With optB86b-vdW on r²SCAN geometries, we obtain for In on Si's site in TiSi (Pnma) (rich limits set by the pure elements or spontaneous vacancies, ignoring other compounds) (remark: not checked against measurements) a dissolution energy of In from bulk In (Ti-rich) of 0.74 eV and a dissolution energy of In from bulk In (Si-rich) of 2.28 eV.
With RPBE on r²SCAN geometries, we obtain for a Pd interstitial defect (Pdᵢ) in V₂AlC (vanadium aluminum carbide) (No. 194) (remark: not checked against measurements) a solution energy of Pd relative to bulk Pd of 1.91 eV.